Calculated properties

Calculations on a (11-20) slab of Sr₂AsI [R-3m, no. 166] (4.6 Å thick layer) with HISS yield a computed Eg^dir of 2.026 eV.

With r²SCAN, we obtain for a (11-20) slab of NaCd₄As₃ [R-3m, no. 166] (11.1 Å thick layer) an electron affinity χ of 4.5 eV.

Calculations on the (110) surface of MgHfNi2Bi2 [I-42d] (6.5 Å film) with HISS yield a computed band gap of 0.2 eV.

Calculations on a neutral vacancy on the Li sublattice (V_{Li}) in Li₂WF₆ [P-31m, no. 162] (27-atom supercell, elemental reference states) with r²SCAN yield a formation energy of 2.2 eV.